Calculated properties

RuGdEuH6 (F-43m)
functional: DFT (r2SCAN)
shortest Ru–H bond length: 1.73 Å
shortest Eu–H bond length: 2.58 Å
shortest Gd–H bond length: 2.58 Å

C7H2Br2FN (P2_1/c)
functional: r2SCAN+rVV10
ΔEf: 0.00 eV atom⁻¹

Au4Zn5 (C2/m)
functional: DFT (r2SCAN)
real permittivity ε′ at 633 nm: -20
dielectric loss factor ε″ at 633 nm wavelength: 16

α-AlNaO2
functional: r2SCAN shifted to the HSE06 gap
photon energy at which the direct absorption coefficient reaches 1 μm⁻¹: 6.87 eV
computed absorption threshold measured from the band-gap energy: 0.01 eV
photon energy at which the direct absorption coefficient reaches 10 μm⁻¹: 7.29 eV
absorption coefficient at 589 nm from direct transitions: 0.00 per μm
ideal solar cell efficiency for a 0.5 μm thick absorber with direct absorption only: 0.0 %

GaBiY2S6 (P2_1/m)
functional: r2SCAN+rVV10 shifted to the HSE06 gap
photon energy at which the direct absorption coefficient reaches 1 μm⁻¹: 2.85 eV
computed absorption threshold measured from the band-gap energy: 0.07 eV
photon energy at which the direct absorption coefficient reaches 10 μm⁻¹: 3.61 eV
absorption coefficient at 589 nm from direct transitions: 0.00 per μm
ideal solar cell efficiency for a 0.5 μm thick absorber with direct absorption only: 5.5 %

SnCrRh2 (I4/mmm)
functional: DFT (r2SCAN)
⟨q_Bader⟩(Rh): -0.75 e
⟨q_Bader⟩(Cr): 0.92 e
⟨q_Bader⟩(Sn): 0.57 e

GaAu4Y5 (P4/mmm)
functional: DFT (r2SCAN)
product of resistivity and electron mean free path along the least favourable axis: 22.9 ×10⁻¹⁶ Ω m²

PtRa2H4 (I4/mmm)
functional: r2SCAN + SOC
magnitude of the valence-band spin splitting: 0.00 meV
k-linear spin-splitting coefficient of the valence band: 0.00 eV Å
conduction-band spin splitting: 0.00 meV
conduction-band spin-splitting coefficient α: 0.00 eV Å

SnMg4N4 (P-1)
functional: DFT (r2SCAN)
Vzz(Sn): -12.7 ×10²¹ V/m²
Sn quadrupolar asymmetry parameter ηQ: 0.41

FeOSe (P21/c)
functional: DFT (r2SCAN)
elastic stiffness C44: 30.9 GPa
elastic stiffness C55: 48.7 GPa
elastic stiffness C66: 43.7 GPa
elastic stiffness C15: -21.0 GPa
elastic stiffness C25: -8.2 GPa
elastic stiffness C35: -20.8 GPa

Cu3Y2Ca (P4/mmm)
functional: DFT (r2SCAN)
unscreened Drude plasma frequency ħω_p: 4.94 eV
smallest principal value of unscreened ħω_p: 4.20 eV
lowest plasmon frequency: 10.20 eV
Q_LSP (−ε′/ε″) at 633 nm: 0.62
fraction of incident sunlight absorbed by an opaque specimen: 37 %
fraction of daylight transmitted by a 10-nm-thick film: 53 %

SrGaBi2 (P4/nmm)
functional: r2SCAN+rVV10
imaginary dielectric function ε2 (interband only) at 0.5 eV: 16
imaginary dielectric function ε2 (interband only) at 0.75 eV: 9.9
imaginary dielectric function ε2 (interband only) at 1 eV: 9.1
imaginary dielectric function ε2 (interband only) at 1.25 eV: 8.4
imaginary dielectric function ε2 (interband only) at 1.5 eV: 8.1
imaginary dielectric function ε2 (interband only) at 2 eV: 23